First-principles data

Ni3Pd2Co in C2, -3% uniaxial strain along [001], other dimensions held by PBEsol -> average nearest-neighbour interatomic distance 2.462 angstrom, distance from nickel to the closest atom in its first coordination shell 2.441 angstrom, longest Ni–X distance (X = first-shell neighbor) 2.832 angstrom